DFT results

When orthorhombic Pb₂MgSe₃ [Immm, no. 71] (+3% (001) biaxial strain) is calculated with GLLB-SC, the hole effective mass m_h* harmonically averaged over directions is 0.255 m_0.
We ran r2SCAN on rhombohedral As₂SeTe₂ [R-3m, no. 166] and found that its hole effective mass m_h* harmonically averaged over directions is 0.257 m_0.
When monoclinic Zn₅SeTe₄ [Cm, no. 8] (+3% uniaxial deformation along [001]) is calculated with LDA, the hole effective mass m_h* harmonically averaged over directions is 0.183 m_0, the strain energy is 5.944 meV per atom and the applied uniaxial stress (σ > 0 for tension) is 2.411 GPa.
When C5H5NO3S [P21/c] (at 6 GPa) is calculated with rMS-RPBEl (remark: doubtful), the hole effective mass m_h* harmonically averaged over directions is 5.516 m_0.
We ran r²SCAN+D3(BJ) on monoclinic AsSeCl [P2₁/m, no. 11] and found that its hole effective mass m_h* harmonically averaged over directions is 1.156 m_0, its shear modulus (VRH average) is 11.44 GPa, its isotropic Young's modulus in the Voigt–Reuss–Hill (VRH) scheme is 29.57 GPa, its median optical transition energy E_med is 4.286 eV and its ν_VRH is 0.293.
We ran rev-vdW-DF2 on monoclinic AlBNP [C2/m, no. 12] (under 15 GPa pressure) and found that its hole effective mass m_h* harmonically averaged over directions is 0.505 m_0.
When tetragonal K₂CdTiO₄ [I-4, no. 82] ([001], [110] shear strain component = +2.25%) is calculated with PBEsol (remark: doubtful), the hole effective mass m_h* harmonically averaged over directions is 5.522 m_0.
When monoclinic Be₂Si₂P₃Bi [C2, no. 5] is calculated with GLLB-SC, the hole effective mass m_h* harmonically averaged over directions is 0.347 m_0.